Calculated properties

Rb2CdF4 [I4/mmm], (001) surface, 6.9 Å film / hybrid DFT (HSE06) / calculated E_gap 5.71 eV
Ba2ZnSn (110) [Fm-3m, #225], thickness t = 8.7 Å / DFT-LDA (remark: doubtful: it includes the strain energy of another functional's geometry) / surface energy per unit area 0.57 J/m²
Ba3Sr3Ca8 [P-1, #2], neutral Ca-site vacancy (V(Ca)) (next to 2 Ba, 6 Ca and 4 Sr), 28 atoms per supercell / DFT (PBEsol) / density of electronic states g(E) within roughly 0.4 eV on either side of the Fermi level 1.428 states/eV per atom
TiPdAu2 (100) [Pmmn, #59], thickness t = 9.4 Å / DFT (PBEsol) / density of electronic states g(E) within roughly 0.2 eV on either side of the Fermi level 0.745 states/eV per atom
Co2PtNi (100) [I4/mmm, #139], thickness t = 3.6 Å / LDA+SOC (remark: doubtful) / density of electronic states g(E) within roughly 0.2 eV on either side of the Fermi level 1.730 states/eV per atom
TaPt3S4Se4 [P3m1, #156], neutral Se-site vacancy (V(Se)) (site 4 of 4), 36 atoms per supercell / HSEsol / density of electronic states g(E) within roughly 0.4 eV on either side of the Fermi level 0.258 states/eV per atom
Pt6CuNi3Al6 [I4mm, #107] / DFT (r2SCAN) / calculated E_gap 0.00 eV
ordered BaAl0.5Ga1.5Se4 [Pm, #6] / DFT (r2SCAN) / compression modulus 30 GPa
Ba3Sn2O7 [I4/mmm], Nb substituting for Sn, 1 in 4 / DFT (r2SCAN) / a 4.164 Å / c-axis length 21.48 Å / mean dopant-site bond length (CN = 6) 2.059 Å / per-atom volume change ΔV/V0 0.361 %
HfSe2 [R-3m, #166], two-dimensional (2D) nanosheet, N = 4 layers / HSE06+D3 / conduction band minimum below the vacuum level 4.94 eV
MnAu5Al [P4/mmm, #123], Co on the Mn site (Co(Mn)), 1/4 substitution / SevenNet-0 (machine-learned potential) / substitutional energy 1.36 eV
NaP, slab cut parallel to the (001) plane, ~10 Å thick / DFT-LDA / conduction band minimum below the vacuum level 1.79 eV